Q: What does G0W0@ωB97X-D3(BJ)//ωB97X-D3(BJ) give for gaseous Hf(NMe2)3 (name: tris(dimethylamido)hafnium) (remark: not checked against measurements)?
A: The negative of the energy of occupied level 7 relative to vacuum, counted from the highest, degenerate levels grouped is 13.7 eV, the negative of the energy of occupied level 8 relative to vacuum, counted from the highest, degenerate levels grouped is 15.0 eV, the negative of the energy of occupied level 9 relative to vacuum, counted from the highest, degenerate levels grouped is 15.3 eV, the negative of the energy of occupied level 10 relative to vacuum, counted from the highest, degenerate levels grouped is 16.1 eV, the negative of the energy of occupied level 11 relative to vacuum, counted from the highest, degenerate levels grouped is 19.8 eV and the negative of the energy of occupied level 12 relative to vacuum, counted from the highest, degenerate levels grouped is 22.7 eV.

Q: What does G0W0@ωB97X-D3(BJ)//ωB97X-D3(BJ) give for gaseous SiMe(NEt2) (name: (diethylamido)(methyl)silicon)?
A: The negative of the energy of occupied level 7 relative to vacuum, counted from the highest, degenerate levels grouped is 13.9 eV, the negative of the energy of occupied level 8 relative to vacuum, counted from the highest, degenerate levels grouped is 14.3 eV, the negative of the energy of occupied level 9 relative to vacuum, counted from the highest, degenerate levels grouped is 15.0 eV, the negative of the energy of occupied level 10 relative to vacuum, counted from the highest, degenerate levels grouped is 15.2 eV, the negative of the energy of occupied level 11 relative to vacuum, counted from the highest, degenerate levels grouped is 16.2 eV and the negative of the energy of occupied level 12 relative to vacuum, counted from the highest, degenerate levels grouped is 17.1 eV.